Relaxed structures from a DFT study of interstitial C at the Si core of the basal 90° Shockley partial in SiC (P63mc)

They can include metastable forms and reference structures, such as a clean host or a free molecule. Learned potentials proposed many of the starting structures, and made any amorphous part.

The defect in the dipole's cell (C449Si448, charge -1, net moment 1 μB), relaxed in r2SCAN:
897
Lattice="19.5304 -20.1947 -1.4829 17.7455 20.1947 1.5496 0 0 12.3107" pbc="T T T"
C 7.013 -2.982 -0.084
Si 5.335 -2.256 -0.097
C 19.107 -17.972 0.004
Si 20.903 -17.347 -0.011
C 20.986 -15.452 0.005
C 15.691 -15.427 0.017
Si 17.462 -14.804 0.014
Si 22.777 -14.828 0.004
C 17.5 -12.91 0.024
C 22.816 -12.922 0.024
Si 15.736 -12.28 0.028
Si 21.042 -12.287 0.025
Si 26.389 -12.313 0.043
C 10.428 -10.418 0.027
C 15.736 -10.399 0.038
C 21.053 -10.392 0.037
C 26.4 -10.397 0.046
Si 13.962 -9.783 0.038
Si 19.273 -9.761 0.039
Si 24.62 -9.745 0.041
C 8.648 -7.954 0.003
C 13.941 -7.903 0.049
C 24.617 -7.83 0.047
Si 10.42 -7.361 0.036
Si 21.023 -7.23 0.049
Si 26.402 -7.173 0.049
C 31.821 -5.324 0.05
Si 6.936 -4.856 -0.033
Si 28.185 -4.568 0.05
C 33.753 -2.819 0.034
C 28.179 -2.599 0.047
Si 31.987 -2.151 0.04
C 32.295 -0.269 0.039
C 25.813 -0.212 0.035
C 19.25 -7.864 0.05
C 29.976 -7.828 0.055
Si 15.696 -7.261 0.054
C 10.412 -5.511 0.058
C 15.643 -5.377 0.071
C 20.968 -5.339 0.057
C 26.387 -5.254 0.051
Si 12.139 -4.822 0.076
Si 17.392 -4.729 0.068
Si 22.739 -4.689 0.053
C 12.083 -2.936 0.12
C 17.274 -2.837 0.08
C 22.617 -2.798 0.053
Si 10.32 -2.41 0.15
Si 15.48 -2.221 0.1
Si 20.791 -2.186 0.062
Si 26.22 -2.057 0.051
C 15.25 -0.336 0.124
C 20.561 -0.304 0.059
Si 18.762 0.321 0.077
Si 13.425 0.276 0.18
C 9.896 -0.577 0.447
C 8.31 -0.561 1.1
Si 7.891 -2.394 1.44
C 2.937 -0.32 1.436
Si 4.761 0.291 1.378
C 4.941 2.182 1.44
Si 6.779 2.767 1.441
Si 18.239 -17.337 1.544
C 23.659 -15.472 1.538
Si 20.109 -14.815 1.547
Si 7.767 -7.354 1.536
C 7.78 -5.498 1.52
C 4.441 -2.878 1.455
Si 2.717 -2.216 1.466
C 29.682 -0.224 1.451
Si 28.132 3.062 1.523
C 6.821 4.675 1.495
Si 10.43 10.438 1.543
Si 21.088 10.394 1.55
C 15.802 12.306 1.539
C 21.1 12.281 1.535
Si 17.585 12.929 1.535
Si 22.872 12.884 1.534
Si 12.245 12.972 1.538
C 17.648 14.821 1.521
C 22.91 14.761 1.514
Si 19.438 15.45 1.511
Si 14.106 15.481 1.526
C 19.561 17.347 1.486
Si 17.817 17.993 1.499
C 18.327 -15.444 1.551
Si 14.827 -14.784 1.557
C 14.856 -12.898 1.565
C 20.152 -12.915 1.561
C 25.489 -12.946 1.575
Si 13.089 -12.279 1.567
Si 18.382 -12.285 1.565
Si 23.713 -12.294 1.567
C 13.087 -10.41 1.574
C 18.389 -10.396 1.576
C 23.726 -10.389 1.577
Si 11.313 -9.812 1.569
Si 16.613 -9.768 1.579
Si 21.943 -9.754 1.577
Si 27.292 -9.745 1.588
C 11.302 -7.948 1.575
C 16.588 -7.877 1.591
C 21.929 -7.851 1.586
C 27.297 -7.819 1.588
Si 13.053 -7.301 1.59
Si 18.352 -7.244 1.591
Si 23.708 -7.206 1.586
Si 29.082 -7.169 1.592
C 13.019 -5.427 1.611
C 18.294 -5.356 1.603
C 23.666 -5.309 1.591
C 29.098 -5.24 1.589
Si 9.543 -4.921 1.598
Si 14.752 -4.754 1.614
Si 20.054 -4.713 1.598
Si 30.93 -4.664 1.586
Si 25.449 -4.639 1.589
C 14.65 -2.861 1.639
C 19.93 -2.821 1.603
C 31.012 -2.769 1.579
C 25.349 -2.744 1.587
Si 18.123 -2.202 1.617
Si 34.673 -2.187 1.572
Si 23.482 -2.149 1.589
Si 29.221 -2.057 1.573
C 17.911 -0.317 1.623
C 23.183 -0.276 1.582
C 34.885 -0.293 1.577
Si 21.399 0.337 1.595
Si 36.686 0.331 1.553
Si 31.43 0.379 1.552
Si 26.535 0.588 1.57
C 10.508 2.083 1.642
C 15.933 2.2 1.625
C 21.237 2.23 1.591
C 31.593 2.269 1.56
C 26.381 2.449 1.555
Si 12.302 2.768 1.635
Si 17.697 2.835 1.606
Si 22.978 2.877 1.578
Si 33.361 2.877 1.561
C 12.235 4.671 1.593
C 17.611 4.725 1.585
C 22.916 4.762 1.572
C 28.167 4.898 1.553
Si 8.627 5.287 1.558
Si 14.019 5.33 1.588
Si 19.378 5.363 1.577
Si 24.663 5.428 1.568
Si 29.944 5.451 1.566
C 8.636 7.218 1.552
C 13.991 7.237 1.569
C 19.338 7.256 1.565
C 24.641 7.301 1.567
C 29.954 7.322 1.574
Si 12.204 7.863 1.564
Si 17.558 7.877 1.565
Si 22.868 7.891 1.563
Si 28.177 7.916 1.574
C 12.207 9.775 1.551
C 17.55 9.769 1.552
C 22.855 9.765 1.554
Si 15.777 10.405 1.551
Si 26.396 10.376 1.562
C 9.558 -3.09 1.661
Si 12.867 -2.262 1.667
C 12.575 -0.379 1.748
Si 16.101 0.307 1.651
Si 10.704 0.183 1.884
Si 28.603 0.65 2.589
Si 7.493 0.205 2.75
C 5.623 -0.362 2.886
Si 6.936 -4.856 3.045
C 7.014 -2.982 2.993
Si 5.336 -2.256 2.981
Si 2.076 0.319 2.986
C 7.686 2.104 2.969
C 2.244 2.211 3.004
C 28.986 2.417 3.037
Si 4.057 2.825 2.989
Si 5.931 5.332 3.036
Si 22.072 15.42 3.045
C 16.901 17.361 3.044
C 19.103 -17.972 3.078
Si 20.9 -17.348 3.065
C 20.985 -15.453 3.081
C 15.684 -15.429 3.096
Si 17.458 -14.806 3.092
Si 22.776 -14.828 3.081
C 17.499 -12.911 3.102
C 22.815 -12.922 3.101
Si 15.734 -12.281 3.106
Si 21.042 -12.287 3.102
Si 26.389 -12.314 3.12
C 10.429 -10.421 3.104
C 15.736 -10.4 3.115
C 21.053 -10.392 3.114
C 26.399 -10.397 3.123
Si 13.962 -9.783 3.115
Si 19.273 -9.761 3.116
Si 24.62 -9.746 3.119
C 8.648 -7.956 3.08
C 13.941 -7.903 3.127
C 19.25 -7.865 3.127
C 24.616 -7.83 3.124
C 29.973 -7.827 3.133
Si 10.42 -7.361 3.113
Si 15.696 -7.261 3.132
Si 21.023 -7.23 3.127
Si 26.401 -7.174 3.127
C 10.412 -5.511 3.135
C 15.644 -5.377 3.149
C 20.968 -5.339 3.135
C 26.386 -5.256 3.127
C 31.815 -5.322 3.128
Si 17.392 -4.729 3.145
Si 22.738 -4.689 3.131
Si 28.185 -4.574 3.127
C 22.616 -2.798 3.131
C 33.733 -2.81 3.113
C 28.184 -2.604 3.129
Si 20.789 -2.185 3.14
Si 31.955 -2.151 3.123
Si 26.217 -2.057 3.121
C 20.556 -0.303 3.14
C 32.194 -0.262 3.131
C 25.757 -0.206 3.106
Si 34.013 0.345 3.113
Si 23.994 0.372 3.121
C 18.597 2.214 3.145
C 34.198 2.236 3.104
C 23.845 2.265 3.122
Si 9.544 2.691 3.134
Si 20.351 2.85 3.131
Si 30.75 2.932 3.085
Si 25.553 2.971 3.115
C 9.527 4.625 3.114
C 14.933 4.708 3.131
C 20.271 4.737 3.118
C 25.539 4.834 3.116
C 30.807 4.809 3.103
Si 11.32 5.296 3.124
Si 16.708 5.351 3.122
Si 22.029 5.379 3.112
Si 27.3 5.452 3.114
C 11.31 7.219 3.105
C 16.67 7.25 3.106
C 21.994 7.266 3.103
C 27.295 7.319 3.115
Si 9.531 7.866 3.091
Si 14.884 7.871 3.105
Si 20.219 7.881 3.102
Si 25.52 7.905 3.107
C 9.537 9.787 3.082
C 14.882 9.769 3.092
C 20.207 9.765 3.091
C 25.511 9.769 3.101
Si 13.105 10.415 3.088
Si 18.438 10.401 3.089
Si 23.738 10.381 3.092
C 13.129 12.325 3.079
C 18.459 12.297 3.075
C 23.74 12.256 3.077
Si 14.921 12.943 3.077
Si 20.235 12.916 3.071
C 14.98 14.838 3.068
C 20.292 14.805 3.053
Si 16.781 15.464 3.058
Si 12.139 -4.822 3.154
C 12.083 -2.936 3.197
C 17.274 -2.836 3.158
Si 10.32 -2.41 3.227
Si 15.48 -2.221 3.178
C 15.25 -0.335 3.202
Si 18.759 0.321 3.157
C 13.242 2.169 3.184
Si 15.016 2.816 3.162
Si 13.425 0.277 3.258
C 9.897 -0.577 3.524
C 8.31 -0.561 4.178
C 28.278 0.049 4.251
C 4.441 -2.878 4.532
Si 7.892 -2.394 4.518
Si 2.717 -2.216 4.543
C 2.937 -0.32 4.511
Si 4.762 0.291 4.455
C 4.941 2.182 4.517
Si 6.779 2.767 4.519
Si 18.24 -17.337 4.618
C 23.659 -15.472 4.615
C 18.328 -15.444 4.628
Si 14.83 -14.784 4.639
Si 20.11 -14.814 4.624
C 14.857 -12.899 4.644
C 20.152 -12.915 4.638
Si 13.089 -12.28 4.643
Si 18.383 -12.285 4.642
Si 23.713 -12.295 4.644
C 13.088 -10.411 4.65
Si 11.313 -9.812 4.645
Si 7.768 -7.354 4.613
C 7.78 -5.498 4.597
Si 34.668 -2.187 4.647
C 34.877 -0.294 4.64
Si 36.681 0.33 4.622
Si 26.541 0.478 4.645
C 31.556 2.279 4.643
C 26.42 2.353 4.646
Si 28.168 2.945 4.644
Si 33.342 2.875 4.641
C 6.821 4.675 4.572
C 28.18 4.822 4.648
Si 8.627 5.287 4.635
Si 29.943 5.429 4.649
C 8.636 7.219 4.629
C 13.991 7.237 4.647
C 19.337 7.256 4.643
C 24.64 7.299 4.647
Si 12.203 7.863 4.642
Si 17.558 7.877 4.643
Si 22.868 7.89 4.642
C 12.206 9.776 4.628
C 17.55 9.769 4.63
C 22.856 9.764 4.632
Si 10.429 10.439 4.621
Si 15.776 10.405 4.628
Si 21.089 10.394 4.627
Si 26.398 10.374 4.64
C 15.801 12.307 4.617
C 21.101 12.281 4.612
Si 17.585 12.93 4.612
Si 22.872 12.883 4.612
Si 12.243 12.973 4.617
C 17.647 14.822 4.598
C 22.91 14.761 4.591
Si 19.437 15.45 4.588
Si 14.098 15.486 4.604
C 19.559 17.347 4.563
Si 17.814 17.994 4.576
C 18.013 19.889 4.566
C 25.489 -12.946 4.653
C 18.389 -10.396 4.653
C 23.726 -10.39 4.654
Si 16.613 -9.767 4.655
Si 21.943 -9.754 4.655
Si 27.291 -9.746 4.665
C 11.302 -7.949 4.652
C 16.588 -7.877 4.668
C 21.928 -7.851 4.664
C 27.296 -7.82 4.666
Si 13.054 -7.301 4.667
Si 18.352 -7.244 4.668
Si 23.708 -7.207 4.664
Si 29.079 -7.169 4.672
C 13.018 -5.427 4.689
C 18.294 -5.356 4.68
C 23.666 -5.309 4.669
C 29.091 -5.238 4.674
Si 9.543 -4.921 4.675
Si 14.752 -4.754 4.692
Si 20.054 -4.713 4.676
Si 30.924 -4.664 4.667
Si 25.449 -4.641 4.666
C 9.558 -3.09 4.738
C 14.65 -2.861 4.717
C 19.93 -2.821 4.681
C 30.996 -2.767 4.667
C 25.35 -2.743 4.664
Si 12.867 -2.262 4.745
Si 18.123 -2.202 4.695
Si 23.48 -2.151 4.67
Si 29.174 -2.094 4.729
C 17.91 -0.317 4.703
C 23.181 -0.278 4.668
Si 16.101 0.307 4.73
Si 21.397 0.336 4.679
Si 31.331 0.395 4.672
C 10.508 2.083 4.72
C 15.932 2.2 4.703
C 21.237 2.229 4.672
Si 12.302 2.767 4.712
Si 17.696 2.835 4.684
Si 22.978 2.876 4.663
C 12.235 4.67 4.671
C 17.611 4.725 4.663
C 22.915 4.761 4.653
Si 14.019 5.33 4.666
Si 19.377 5.363 4.655
Si 24.662 5.427 4.652
C 29.952 7.306 4.654
Si 28.179 7.913 4.652
C 12.575 -0.379 4.825
C 29.528 -0.241 4.971
Si 10.704 0.183 4.962
Si 7.493 0.205 5.827
C 5.623 -0.362 5.963
C 7.686 2.104 6.047
Si 20.903 -17.347 6.141
Si 6.936 -4.856 6.122
C 7.013 -2.982 6.071
Si 5.336 -2.256 6.058
Si 2.076 0.319 6.059
C 2.244 2.211 6.079
Si 4.057 2.825 6.065
Si 5.931 5.332 6.113
Si 20.235 12.916 6.148
C 14.978 14.839 6.143
C 20.292 14.805 6.13
Si 22.072 15.419 6.122
Si 16.78 15.464 6.135
C 16.898 17.362 6.119
C 19.108 -17.971 6.153
C 20.986 -15.452 6.158
C 15.694 -15.425 6.175
Si 17.464 -14.803 6.17
Si 22.777 -14.827 6.158
C 17.502 -12.909 6.18
C 22.816 -12.922 6.179
Si 15.737 -12.279 6.183
Si 21.042 -12.287 6.179
Si 26.389 -12.314 6.198
C 10.428 -10.42 6.18
C 15.737 -10.398 6.192
C 21.053 -10.392 6.191
C 26.399 -10.397 6.201
Si 13.963 -9.783 6.191
Si 19.273 -9.761 6.194
Si 24.619 -9.747 6.196
C 8.648 -7.954 6.157
C 13.941 -7.903 6.203
C 19.25 -7.865 6.205
C 24.615 -7.832 6.202
C 29.974 -7.828 6.211
Si 10.421 -7.36 6.19
Si 15.696 -7.261 6.209
Si 21.023 -7.23 6.205
Si 26.398 -7.177 6.205
C 10.412 -5.511 6.213
C 15.644 -5.377 6.226
C 20.967 -5.34 6.212
C 26.38 -5.262 6.208
C 31.816 -5.323 6.205
Si 12.139 -4.822 6.231
Si 17.392 -4.729 6.223
Si 22.738 -4.691 6.209
Si 28.175 -4.582 6.224
C 17.274 -2.837 6.236
C 22.617 -2.799 6.211
C 33.739 -2.813 6.19
C 28.156 -2.626 6.25
Si 20.79 -2.186 6.219
Si 26.212 -2.077 6.211
Si 31.965 -2.15 6.199
C 20.559 -0.305 6.222
C 32.219 -0.262 6.189
C 25.796 -0.227 6.193
Si 18.761 0.321 6.237
Si 34.024 0.344 6.176
Si 24.02 0.364 6.203
C 18.597 2.214 6.224
C 34.2 2.237 6.176
C 23.859 2.259 6.198
C 29.005 2.367 6.221
Si 9.544 2.691 6.212
Si 15.016 2.816 6.239
Si 20.351 2.849 6.211
Si 30.759 2.93 6.201
Si 25.575 2.951 6.193
C 9.527 4.625 6.191
C 14.932 4.708 6.209
C 20.271 4.737 6.196
C 25.545 4.82 6.185
C 30.81 4.808 6.193
Si 11.319 5.296 6.202
Si 16.707 5.351 6.2
Si 22.028 5.379 6.191
Si 27.305 5.445 6.184
C 11.31 7.219 6.182
C 16.669 7.25 6.184
C 21.993 7.266 6.181
C 27.296 7.314 6.186
Si 9.53 7.866 6.169
Si 14.884 7.871 6.183
Si 20.219 7.881 6.18
Si 25.521 7.904 6.183
C 9.537 9.787 6.159
C 14.882 9.769 6.169
C 20.207 9.765 6.168
C 25.512 9.768 6.178
Si 13.105 10.415 6.166
Si 18.438 10.401 6.166
Si 23.739 10.381 6.169
C 13.128 12.325 6.156
C 18.459 12.297 6.152
C 23.74 12.256 6.155
Si 14.92 12.944 6.153
C 12.083 -2.936 6.275
Si 10.32 -2.41 6.305
Si 15.48 -2.221 6.256
C 15.25 -0.336 6.28
Si 13.425 0.276 6.336
C 13.241 2.169 6.262
Si 28.85 0.522 6.537
C 9.896 -0.577 6.602
C 8.309 -0.561 7.256
Si 4.761 0.291 7.532
C 4.441 -2.878 7.609
Si 7.891 -2.394 7.596
Si 2.717 -2.216 7.62
C 2.936 -0.32 7.587
C 4.94 2.182 7.594
Si 6.778 2.767 7.596
C 6.821 4.675 7.65
C 19.559 17.347 7.639
C 18.014 19.889 7.635
Si 18.254 -17.333 7.699
C 23.659 -15.472 7.693
C 18.335 -15.441 7.706
Si 14.837 -14.776 7.716
Si 20.113 -14.812 7.702
C 14.861 -12.892 7.721
C 20.154 -12.913 7.716
C 25.489 -12.946 7.73
Si 13.093 -12.274 7.722
Si 18.384 -12.284 7.72
Si 23.713 -12.294 7.722
C 13.089 -10.406 7.728
C 18.389 -10.395 7.731
C 23.726 -10.39 7.733
Si 11.313 -9.81 7.722
Si 16.613 -9.767 7.733
Si 21.942 -9.754 7.733
Si 27.292 -9.746 7.743
C 11.302 -7.947 7.729
C 16.588 -7.877 7.746
C 21.928 -7.852 7.742
C 27.297 -7.82 7.744
Si 7.767 -7.354 7.69
Si 13.054 -7.301 7.744
Si 18.352 -7.244 7.746
Si 23.707 -7.208 7.742
C 7.78 -5.497 7.675
C 23.664 -5.312 7.748
Si 30.931 -4.664 7.745
Si 25.446 -4.643 7.748
C 25.346 -2.751 7.748
C 31.016 -2.769 7.744
Si 34.677 -2.188 7.722
C 23.201 -0.28 7.745
C 34.894 -0.294 7.707
Si 36.691 0.331 7.694
Si 26.674 0.524 7.696
C 21.242 2.229 7.747
C 31.601 2.272 7.736
C 26.434 2.386 7.733
Si 22.986 2.871 7.739
Si 33.366 2.879 7.725
Si 28.167 3.023 7.749
C 12.235 4.67 7.749
C 17.61 4.725 7.741
C 22.918 4.759 7.728
C 28.18 4.872 7.731
Si 8.627 5.287 7.713
Si 14.019 5.33 7.744
Si 19.376 5.363 7.733
Si 24.666 5.421 7.725
Si 29.949 5.447 7.732
C 8.636 7.218 7.707
C 13.991 7.237 7.724
C 19.336 7.256 7.72
C 24.642 7.296 7.72
C 29.955 7.319 7.732
Si 12.203 7.863 7.719
Si 17.557 7.877 7.72
Si 22.869 7.889 7.718
Si 28.179 7.914 7.727
C 12.206 9.775 7.706
C 17.55 9.769 7.707
C 22.856 9.764 7.709
Si 10.43 10.438 7.699
Si 15.776 10.405 7.705
Si 21.089 10.394 7.705
Si 26.398 10.376 7.717
C 15.801 12.307 7.693
C 21.1 12.281 7.69
Si 17.585 12.93 7.689
Si 22.872 12.884 7.689
Si 12.243 12.972 7.694
C 17.647 14.822 7.674
C 22.91 14.761 7.669
Si 19.437 15.45 7.665
Si 14.1 15.485 7.682
Si 17.815 17.994 7.651
Si 29.082 -7.171 7.751
C 13.019 -5.426 7.766
C 18.294 -5.357 7.758
C 29.098 -5.243 7.754
Si 9.543 -4.921 7.753
Si 14.752 -4.754 7.77
Si 20.054 -4.714 7.754
C 9.558 -3.09 7.816
C 14.65 -2.862 7.795
C 19.93 -2.823 7.76
Si 12.867 -2.262 7.822
Si 18.124 -2.203 7.773
Si 23.486 -2.154 7.751
Si 29.227 -2.048 7.789
C 17.911 -0.318 7.781
Si 16.101 0.307 7.808
Si 21.411 0.336 7.755
Si 31.461 0.376 7.779
C 10.508 2.083 7.797
C 15.932 2.2 7.781
Si 12.301 2.767 7.79
Si 17.696 2.835 7.762
C 12.574 -0.379 7.903
C 29.73 -0.217 7.924
Si 10.704 0.183 8.039
Si 7.492 0.205 8.905
C 5.621 -0.361 9.041
C 7.013 -2.982 9.148
Si 5.335 -2.256 9.135
Si 2.078 0.319 9.137
C 7.685 2.104 9.124
Si 4.057 2.825 9.143
C 19.115 -17.971 9.234
Si 20.907 -17.346 9.221
C 20.988 -15.451 9.237
Si 17.467 -14.802 9.248
Si 22.778 -14.827 9.237
C 8.647 -7.953 9.235
Si 6.936 -4.855 9.2
C 2.245 2.212 9.157
Si 5.931 5.332 9.191
Si 9.53 7.866 9.247
C 9.537 9.787 9.237
C 14.882 9.769 9.247
C 20.206 9.766 9.246
Si 13.105 10.415 9.243
Si 18.438 10.401 9.243
Si 23.737 10.384 9.247
C 13.129 12.324 9.233
C 18.458 12.297 9.229
C 23.739 12.258 9.232
Si 14.921 12.942 9.23
Si 20.235 12.916 9.225
C 14.981 14.836 9.219
C 20.292 14.805 9.207
Si 22.072 15.42 9.2
Si 16.782 15.463 9.212
C 16.904 17.36 9.195
C 15.698 -15.423 9.252
C 17.503 -12.908 9.258
C 22.817 -12.922 9.257
Si 15.738 -12.277 9.261
Si 21.043 -12.286 9.258
Si 26.389 -12.313 9.276
C 10.429 -10.413 9.258
C 15.737 -10.397 9.271
C 21.053 -10.391 9.27
C 26.4 -10.397 9.279
Si 13.963 -9.781 9.27
Si 19.272 -9.761 9.272
Si 24.62 -9.746 9.274
C 13.941 -7.902 9.282
C 19.25 -7.865 9.283
C 24.617 -7.83 9.28
C 29.976 -7.829 9.289
Si 10.42 -7.36 9.268
Si 15.696 -7.261 9.287
Si 21.023 -7.23 9.283
Si 26.401 -7.173 9.283
C 10.412 -5.511 9.29
C 15.644 -5.377 9.304
C 20.967 -5.34 9.29
C 26.386 -5.255 9.286
C 31.821 -5.324 9.283
Si 12.139 -4.822 9.309
Si 17.392 -4.729 9.301
Si 22.738 -4.691 9.287
Si 28.186 -4.569 9.292
C 17.274 -2.837 9.313
C 22.617 -2.8 9.289
C 33.757 -2.821 9.268
C 28.181 -2.602 9.302
Si 15.48 -2.221 9.333
Si 20.792 -2.187 9.297
Si 26.221 -2.061 9.283
Si 31.993 -2.15 9.278
C 20.566 -0.305 9.297
C 32.322 -0.271 9.283
C 25.841 -0.224 9.265
Si 18.764 0.321 9.313
Si 34.08 0.344 9.263
Si 24.055 0.358 9.276
C 13.241 2.169 9.34
C 18.598 2.214 9.3
C 34.223 2.239 9.259
C 23.863 2.255 9.275
C 29.028 2.417 9.28
Si 9.544 2.691 9.29
Si 15.016 2.816 9.317
Si 20.352 2.849 9.285
Si 30.776 2.945 9.272
Si 25.575 2.952 9.27
C 9.527 4.625 9.269
C 14.932 4.708 9.286
C 20.27 4.737 9.272
C 25.544 4.826 9.263
C 30.822 4.824 9.268
Si 11.319 5.296 9.28
Si 16.707 5.351 9.278
Si 22.028 5.379 9.265
Si 27.297 5.467 9.265
C 11.31 7.218 9.26
C 16.67 7.25 9.262
C 21.993 7.266 9.257
C 27.292 7.33 9.265
Si 14.884 7.871 9.261
Si 20.218 7.881 9.257
Si 25.518 7.911 9.258
C 25.51 9.773 9.255
C 12.083 -2.936 9.353
Si 10.32 -2.41 9.383
C 15.249 -0.336 9.358
Si 13.425 0.276 9.413
Si 28.848 0.544 9.378
C 9.896 -0.577 9.679
C 8.309 -0.561 10.333
Si 4.76 0.291 10.61
C 4.44 -2.877 10.687
Si 7.891 -2.394 10.673
Si 2.717 -2.216 10.699
C 2.934 -0.319 10.667
C 4.94 2.183 10.673
Si 6.778 2.767 10.674
C 6.821 4.675 10.728
C 22.91 14.762 10.747
Si 19.438 15.45 10.743
C 19.561 17.346 10.717
Si 17.818 17.993 10.729
C 18.017 19.89 10.714
Si 18.252 -17.334 10.777
C 23.659 -15.472 10.772
C 18.334 -15.442 10.784
Si 14.834 -14.779 10.79
Si 20.113 -14.813 10.78
C 14.859 -12.894 10.798
C 20.153 -12.913 10.794
C 25.489 -12.946 10.808
Si 13.092 -12.273 10.799
Si 18.384 -12.284 10.798
Si 23.713 -12.294 10.8
C 13.088 -10.406 10.806
C 18.389 -10.395 10.809
C 23.726 -10.389 10.81
Si 11.312 -9.81 10.801
Si 16.613 -9.767 10.812
Si 21.943 -9.754 10.811
Si 27.292 -9.745 10.821
C 11.302 -7.947 10.808
C 16.588 -7.877 10.824
C 21.929 -7.851 10.82
C 27.298 -7.819 10.822
Si 7.767 -7.353 10.768
Si 13.053 -7.301 10.822
Si 18.352 -7.244 10.824
Si 23.708 -7.206 10.82
Si 29.083 -7.168 10.827
C 7.78 -5.497 10.753
C 13.019 -5.427 10.844
C 18.294 -5.357 10.836
C 23.666 -5.309 10.824
C 29.1 -5.239 10.826
Si 9.543 -4.921 10.831
Si 14.752 -4.755 10.847
Si 20.053 -4.714 10.831
Si 30.934 -4.661 10.821
Si 25.449 -4.637 10.824
C 19.93 -2.822 10.836
C 31.023 -2.767 10.816
C 25.352 -2.742 10.824
Si 18.123 -2.203 10.85
Si 23.49 -2.151 10.824
Si 34.686 -2.189 10.802
Si 29.236 -2.034 10.823
C 23.208 -0.278 10.817
C 34.917 -0.296 10.801
C 29.751 -0.203 10.808
Si 21.415 0.337 10.829
Si 36.703 0.331 10.781
Si 31.48 0.379 10.807
Si 26.721 0.525 10.813
C 21.239 2.229 10.822
C 31.607 2.277 10.806
C 26.435 2.391 10.807
Si 17.697 2.835 10.838
Si 22.98 2.872 10.808
Si 33.372 2.882 10.799
Si 28.164 3.033 10.798
C 12.235 4.67 10.826
C 17.611 4.725 10.818
C 22.915 4.761 10.803
C 28.177 4.884 10.802
Si 8.627 5.287 10.79
Si 14.019 5.33 10.821
Si 19.377 5.363 10.81
Si 24.658 5.434 10.795
Si 29.949 5.453 10.804
C 8.636 7.218 10.785
C 13.991 7.237 10.802
C 19.337 7.256 10.798
C 24.638 7.305 10.795
C 29.955 7.324 10.809
Si 12.204 7.863 10.797
Si 17.558 7.877 10.798
Si 22.866 7.893 10.794
Si 28.178 7.923 10.804
C 12.207 9.775 10.784
C 17.55 9.769 10.785
C 22.854 9.766 10.787
Si 10.43 10.438 10.777
Si 15.777 10.405 10.783
Si 21.088 10.395 10.782
Si 26.396 10.378 10.794
C 15.802 12.306 10.771
C 21.099 12.282 10.767
Si 17.586 12.929 10.766
Si 22.871 12.885 10.767
Si 12.245 12.972 10.772
C 17.648 14.821 10.752
Si 14.107 15.481 10.759
C 9.558 -3.09 10.894
C 14.65 -2.862 10.872
Si 12.867 -2.262 10.9
C 17.911 -0.318 10.856
Si 16.102 0.307 10.884
C 10.508 2.083 10.875
C 15.933 2.2 10.858
Si 12.301 2.767 10.868
C 12.574 -0.379 10.981
Si 10.704 0.183 11.117
Si 7.492 0.205 11.983
C 5.622 -0.361 12.119
Si 2.078 0.319 12.22
Si 28.838 0.529 12.213
C 7.685 2.104 12.202
C 2.245 2.212 12.237
Si 4.058 2.825 12.222
Si 34.066 0.344 12.339
C 34.22 2.238 12.336
C 23.849 2.263 12.347
C 29.008 2.405 12.331
Si 30.766 2.939 12.337
Si 25.549 2.982 12.323
C 9.527 4.625 12.347
C 20.271 4.737 12.35
C 25.535 4.847 12.33
C 30.815 4.818 12.34
Si 5.931 5.332 12.269
Si 22.029 5.38 12.342
Si 27.29 5.483 12.33
C 11.31 7.218 12.338
C 16.67 7.25 12.339
C 21.994 7.267 12.335
C 27.289 7.34 12.34
Si 9.531 7.866 12.324
Si 14.884 7.871 12.338
Si 20.219 7.881 12.335
Si 25.515 7.914 12.336
C 9.537 9.787 12.315
C 14.883 9.769 12.325
C 20.206 9.766 12.324
C 25.508 9.775 12.333
Si 13.106 10.414 12.321
Si 18.438 10.401 12.322
Si 23.736 10.385 12.324
C 13.13 12.324 12.312
C 18.458 12.297 12.308
C 23.738 12.258 12.31
Si 14.922 12.941 12.309
Si 20.235 12.916 12.304
C 14.983 14.835 12.299
C 20.291 14.805 12.286
Si 22.072 15.42 12.278
Si 16.784 15.462 12.29
C 16.91 17.357 12.275
Si 24.03 0.367 12.353
C 13.242 2.169 12.417
C 18.597 2.214 12.377
Si 9.544 2.691 12.367
Si 15.016 2.816 12.394
Si 20.351 2.849 12.362
C 14.933 4.708 12.364
Si 11.32 5.296 12.357
Si 16.708 5.351 12.355
C 18.017 19.89 13.802
